Calculated properties

r2SCAN meta-GGA gives a freestanding (100) thin film (t = 3.06 nm) of scandium trialuminide (Pm3̄m) (15 atomic layers, both faces Al-terminated) (remark: not checked against measurements) an energy ΔE above the bulk crystal at T = 0 K with Al metal as the reservoir for atoms in excess of stoichiometry of 0.092 eV/atom and an E_excess/A_nominal at 0 K (surplus atoms vs. metallic Al) of 1.32 J m-2.
rev-vdW-DF2//r2SCAN+rVV10 predicts that the reaction O-H* + SiMe(NMe2)3 → O-SiMe(NMe2)2* + HNMe2 (SiMe(NMe2)3 = tris(dimethylamino)(methyl)silane) on a-HfO₂ slab with 6.7 surface OH per nm² (1.19 nm² cell) (remark: not checked against measurements; one patch of a glass that a learned potential made) has a reaction energy from the separated reactants to the adsorbed products of -1.41 eV, a ΔE_rxn (separated reactants → separated products) of -0.91 eV, an E(separated products) − E(separated reactants), with the surface annealed of -1.03 eV and a desorption energy E_des of the gas-phase product of 0.50 eV.
RPBE predicts that H2 adsorbed on bare Ru(0001) (coverage 0.99 per nm², intact) (remark: partly dissociated, with a bond stretched by over 18%; at best metastable, as a reacted form is lower in r2SCAN+rVV10) has a shortest bond length between an H atom of the adsorbate and an Ru atom of the surface of 1.73 Å.
r2SCAN meta-GGA gives Ru replacing Al at the (112)[11̄0] STGB in θ-CuAl₂ (substituting for Al 0.9 Å from the boundary plane, one solute atom per 0.83 nm²) (remark: not checked against measurements; a lower, rearranged form isn't counted) an energy of the segregated solute minus that of the solute on a substitutional site in bulk CuAl₂ of -0.98 eV.
a mean-field microkinetic model on optB88-vdW//rev-vdW-DF2 (worse than guessing on published processes) predicts that thermal ALD of Rh on Rh(111) from Rh(acac)(cod), then N2H4 (doses: 10 Pa for 2 s then 100 Pa for 10 s, with 5 s purges, acac: acetylacetonate, cod: 1,5-cyclooctadiene) (remark: this model missed its lab check; the model has no sink for the precursor's carbon, so any that stays limits growth; no growth of Rh, with solid C favoured; that may be false, as this functional puts deposition too far uphill; not yet steady) has a net Rh growth per cycle at 100 °C of 0.00 atoms/nm².
RPBE gives a Pt adatom on O-covered Pt(111) (θ = 0.25 ML) (remark: the same calculation in r2SCAN+rVV10 missed its lab check on metal adatoms; the adatom is metastable, as it's lower once it enters or rearranges the surface; the added element's arrangement is assumed) an E_b of the adatom relative to the free atom (negative = bound) of -3.378 eV.
scalar-relativistic CCSD(T) gives the Ne + Ca system (two neutral atoms in free space) (lowest electronic state found, relative to the separate atoms) (remark: not checked against measurements) an energy relative to the separated atoms at R = 1.5 Å of 7.105 eV, an energy relative to the separated atoms at R = 1.6 Å of 4.692 eV, an energy relative to the separated atoms at R = 1.8 Å of 2.108 eV, an energy relative to the separated atoms at R = 2 Å of 1.044 eV, an energy relative to the separated atoms at R = 2.2 Å of 0.601 eV and an energy relative to the separated atoms at R = 2.4 Å of 0.397 eV.
transition-state theory on RPBE//r2SCAN+rVV10 predicts that the reaction P (second layer) + Si (top layer) → P (top layer) + Si (second layer) (direct exchange between the top two layers; the two bonded atoms swap places directly, with no adatom or vacancy to help) on biaxially strained (−3.0%) clean Si(001)-(2×1) (2.22 nm² cell) (remark: not checked against measurements) has a log10[k(400 °C)/s⁻¹] of 5.6, a log10[k(600 °C)/s⁻¹] of 7.4, a log10[k(800 °C)/s⁻¹] of 8.6 and a log10[k(1000 °C)/s⁻¹] of 9.3.
r2SCAN meta-GGA predicts that an extra La atom in phosphosilicate glass with one P to eight Si (charge +2, Fermi level at mid-gap, mean over cells' lowest sites) (remark: not checked against measurements; the glass is a bond-switching model; an electronic state is unsure) has a formation energy in the La-rich limit (bulk La reference) of -1.10 eV and a solution energy relative to an isolated La atom of -5.03 eV.
transition-state theory on HSE06-D3(BJ)//r2SCAN+rVV10 predicts that RuO4 adsorbed on a full inhibitor layer of HCOOH (bound by HCOOH + OH* → CHO2* + H2O; 1.4 per nm²) on methylated amorphous SiO₂ with 2.8 Si-CH₃/nm² and 1.4 OH/nm² (model of SiOCH) (1.45 nm² cell, gas at 10 Pa) (remark: not checked against measurements; one patch of a glass that a learned potential made; the slab may have a lower form; with estimated vibrations) has a log10 of the equilibrium site occupancy (fraction of sites) by the intact molecule at 250 °C, neglecting reactions of -6.4.
PBE0-D3(BJ)//ωB97X-D3(BJ) gives the gas-phase reaction Hf(CH3O)(MeCp)2(CH3) + cyclo[NHSiH2NHSiH2] → Hf(cyclo[NSiH2NHSiH2])(MeCp)2(CH3) + CH3OH (second reactant: a molecular model of a silazane ring of two Si; surface modeled: silicon nitride) (remark: not checked against measurements; a structure keeps a stray imaginary mode) an enthalpy change from reactants to products at 298 K of 28.1 kJ mol⁻¹.
PBE0-D3(BJ)/SMD//B3LYP-D4 with 12 explicit outer waters gives the aqueous-phase ligand substitution [Zn(H₂O)₆]²⁺ + H₂P₂O₇²⁻ → [Zn(H₂P₂O₇)(H₂O)₄] + 2 H₂O (ligand, in any protonation state: pyrophosphate) (remark: the same calculation in ωB97M-V/SMD missed its lab check; the method's mean absolute error on like measurements is 2.2 log units) a lg K for complex formation at 25 °C of 6.0.